First-principles data

Al₂C₂TaTi₃ (P3m1) was studied in PBEsol, where its E_f equals -0.74 eV per atom. A neutral P-on-Se antisite in La₃PSe₂ (Immm) (30-atom simulation cell, with respect to the elemental phases) was studied in PBEsol, where its formation enthalpy equals 0.79 eV. Within r2SCAN, the (010) surface of Na2CN2 (C2/m) (19.8 Å film) is found to have a surface energy per unit area of 0.35 J/m2. Within optB88-vdW, Pb replacing W in 2H-Te₂W (P6₃/mmc) (substitution level 1/8) (remark: doubtful) is found to have a total magnetic moment per cell of 0.384 Bohr magnetons and a maximum local spin moment of 0.103 Bohr magnetons. CrFePd3Pt3 (Amm2) was studied in MACE-MPA-0 (machine-learned potential), where its incompressibility equals 202 GPa. Within r2SCAN+D3(BJ), Te replacing Cl in rhombohedral ClOY (substitution level 1/8) is found to have a lattice parameter a of 3.784 Å, a unit-cell edge length c of 29.53 Å, an average distance from the dopant site to its 3 nearest neighbors of 3.188 Å and a lattice volume change on a per-atom basis of 5.807 %. The (010) surface of Fe₂Hf₃Si₄ (C2/m) (5.8-Å-thick slab) was studied in HSE06, where its net magnetic moment μ equals 0.56 μ_B/atom. Within optB88-vdW, a neutral Zn interstitial in Cd5ZnS2Te4 (Pm) (24-atom cell, from the pure elements) (remark: doubtful: it includes the strain energy of another functional's geometry) is found to have a formation enthalpy of 1.82 eV.